Computed values

hybrid DFT (HSE06) gives GaAgAu4 in P2/m, monoclinic an electronic density of states near the Fermi level (within about 0.4 eV) of 0.245 states/eV per atom.
AM05+U gives delafossite PdCoO2 in R-3m an electronic density of states near the Fermi level (within about 0.4 eV) of 0.209 states/eV per atom.
r2SCAN+SOC predicts that a neutral Pt vacancy (VPt) in Au2PtY in I-4m2, tetragonal (calculated in a cell of 36 atoms) has an electronic density of states near the Fermi level (within about 0.4 eV) of 0.350 states/eV per atom.
DFT-PBEsol predicts that Ga substituting for Sn (next to 4 Si) in SiSn in Cm (25% Ga) has an electronic density of states near the Fermi level (within about 0.4 eV) of 0.232 states/eV per atom.